Simulation summary

Formula  Symmetry  Case  Functional  Remark  Result
SiO2(101) (α-cristobalite, 4.9 single silanols/nm²)  -  band of the torsion of OH bonded to Ru (mixed with the torsion of OH bonded to Si; one mode per cell) at the reacting site after the step O-Ru(C5H5)* + H2O → O-Ru(OH)* + CpH (earlier: RuCp2 binds at O-H and loses Cp as CpH), computational cell 1.6 nm² in area  r2SCAN+rVV10  not checked against measurements; the product may have lower forms; less sure, as it couples to atoms that were held  surface-normal component of the infrared intensity per cell 3.5 km/mol
gaseous SnCl3(O2CH)  -  name: trichloro(formato)tin  binary-encounter-Bethe (BEB) theory on Hartree-Fock orbitals with an ωB97M-V threshold  this method missed its lab check  maximum total electron-impact ionization cross section 15.6 Å²
CH3CH2O adsorbed on the Mo(110) surface with 2.3 preadsorbed Cp ligands per nm²  -  slab area 1.75 × 10⁻¹⁴ cm² per cell  r2SCAN+rVV10//rev-vdW-DF2  the same calculation in rev-vdW-DF2 missed its lab check on clean surfaces  reaction energy to form it from the gases CH4, H2O and H2 0.07 eV
AuAl2  Fm-3m  free-standing 0.21 nm thick (110) film, 1 atomic layer, 300 K, current along [001]  RPBE on rescaled r2SCAN geometries  not checked against measurements  ballistic conductance per unit width for a Fermi level shift of -0.2 eV 3.34 G₀/nm; ballistic conductance per unit width for a Fermi level shift of -0.1 eV 3.59 G₀/nm; ballistic conductance per unit width for a Fermi level shift of +0.1 eV 3.55 G₀/nm; ballistic conductance per unit width for a Fermi level shift of +0.2 eV 2.96 G₀/nm
Pt2Al3  P-3m1  free-standing 0.42 nm thick (01-12) film, 6 atomic layers  r2SCAN  -  g(EF), electronic density of states per atom at the Fermi level 0.414 states/(eV atom)
RuTi  Pm-3m  Ir diffusion by exchange with a vacancy, substituting for Ru, as a complex with a vacant Ru site  optB86b-vdW on r2SCAN geometries  not checked against measurements  solute–vacancy binding energy (positive = attractive) 0.12 eV
PtSSe (Se-Pt-S from the top) on HfS2 halfway between AbC AcB and AbC BaC stacking  -  bottom-up stacking notation, uppercase anions, strained into a commensurate 1×1 cell  rev-vdW-DF2  not checked against measurements  ΔV (top vacuum − bottom vacuum) 613.2 mV
initially clean Au(100) after adsorption of 5.9 S atoms per nm²  -  reaction 1/2 S2(g) → S(surface), periodic surface cell, 1.34 nm² in area  rev-vdW-DF2//r2SCAN+rVV10  r2SCAN+rVV10 missed its lab check; a rebuilt layer, which a real surface needn't reach  mean differential reaction energy over the range from zero to this coverage -1.18 eV; ΔEr averaged over the coverage interval starting at 3.0 nm⁻² and ending at this coverage -0.98 eV